Simulation summary

We ran r2SCAN on AgPd₅Pt₆ (Immm) and found that its average Bader volume of Pd is 14.0 Å^3, its average Bader volume of Pt is 16.5 Å^3 and its average Bader volume of Ag is 13.7 Å^3. When InS₄Sc₂ (Fd3̄m) is calculated with r2SCAN, the asymmetry parameter η of the S EFG tensor is 0.00, the S NQCC (absolute value) is 12.3 MHz and the S NQR frequency ν_NQR (highest line) is 6.15 MHz. We ran r2SCAN on AgGe₂S₁₄Y₆ (P1) and found that its splitting between the top valence band and the next same-spin band is 0.01 eV. When Hf2SnC (R3m) is calculated with r2SCAN, the density of states at the Fermi energy is 0.32 per eV per atom. We ran r2SCAN+rVV10 shifted to the HSE06 gap on Ba2(C2O4)2·7H2O (C2/c) and found that its refractive index n (λ → ∞) is 1.58, its electronic part of the relative permittivity (ε_el) is 2.49, its 589 nm refractive index is 1.59, its Δn(λ → ∞) is 0.143, its birefringence at 589 nm is 0.152 and its constringence is 60. We ran r2SCAN+rVV10 shifted to the HSE06 gap on Cs2LiRhCl6 (P-3m1) and found that its refractive index perpendicular to the c axis at 589 nm is 1.88 and its refractive index n_c at 589 nm is 1.89. We ran r2SCAN+U on LiMn₂O₁₀P₃ (P2₁/m) and found that its hole effective mass m_h* at 20° from the (001) normal is 25 mₑ. When Sr3In4Ge4 (Immm) is calculated with r2SCAN (remark: elastically unstable), the elastic stiffness C11 is 71.1 GPa, the elastic stiffness C12 is 42.7 GPa, the elastic stiffness C13 is 27.7 GPa, the elastic stiffness C22 is 58.7 GPa, the elastic stiffness C23 is 34.2 GPa and the elastic stiffness C33 is 70.1 GPa. When CaSc₆Se₈ (Fm3̄m) is calculated with r2SCAN, the average Bader volume of Ca is 12.4 Å^3, the average Bader volume of Sc is 11.4 Å^3 and the average Bader volume of Se is 30.9 Å^3. When MgSc2SnO6 (R3) is calculated with r2SCAN, the in-plane (ab) hole effective mass is 4.5 mₑ and the m_h* along c is 4.9 mₑ. When Fe₃O₃S₂Sr₂ (Pbam) is calculated with r2SCAN, the EFG V_zz (Sr) is 2.93 ×10²¹ V/m², the asymmetry parameter η of the Sr EFG tensor is 0.54, the Sr NQCC (absolute value) is 21.6 MHz, the Sr NQR frequency ν_NQR (highest line) is 3.52 MHz, the EFG V_zz (S) is 2.77 ×10²¹ V/m² and the asymmetry parameter η of the S EFG tensor is 0.13. When O₁₂PaRb₂U₃ (R3̄m) is calculated with r2SCAN, the magnetization M is 0.06 μB per atom. When MnO₄Rh (Cmmm) is calculated with r2SCAN+U, the average net Bader charge per Mn atom is 2.04 e, the average net Bader charge per Rh atom is 1.73 e and the average net Bader charge per O atom is -0.94 e. When Ra2CrUO6 (Fm-3m) is calculated with r2SCAN+U, the energy above the convex hull is 0.0 meV/atom and the D_calc is 9.33 g cm⁻³. We ran r2SCAN on FeCo6Ga5 (Cmmm) and found that its d ln μ/d ln V of the magnetic moment μ is 1.29 and its modulus of hydrostatic compression is 181 GPa. When Cs2GeTeS2 (C2/m) is calculated with r2SCAN+rVV10, the energy above the convex hull is 10 meV/atom, the energy of cohesion is 3.42 eV atom⁻¹, the D_calc is 3.99 g cm⁻³ and the energy of formation including the spin-orbit interaction is -1.037 eV atom⁻¹.